DFT results

| Crystal | Space group | System | Method | Result |
|---|---|---|---|---|
| Cu | Fm-3m | solute Sb on the (111) surface, unreconstructed, with the A step (close-packed, with a square microfacet), on the vicinal (557) surface with terraces 12.4 Å wide, one Sb per 7.6 Å of step, with Sb attached to the step as an adatom | PBEsol | height relative to the unrelaxed step edge 0.10 Å; Δx from the unrelaxed step edge (+x towards the lower terrace) 2.18 Å; minimum Sb-Cu distance 2.60 Å |
| nickel monoaluminide (NiAl) | Pm-3m, No. 221 | adsorbed atomic C on the (110) surface, unreconstructed, with the step along [1-11], on the vicinal (5 4 -1) surface with terraces 10.5 Å wide, one C per 9.9 Å of step, with C at the step, bonded to 1 Ni of the step's edge, 1 Ni of the step's foot, 1 Al of the step's edge and 1 Al of the step's foot | PBEsol | height relative to the unrelaxed step edge -0.62 Å; Δx from the unrelaxed step edge (+x towards the lower terrace) 0.92 Å; minimum C-Ni distance 1.78 Å |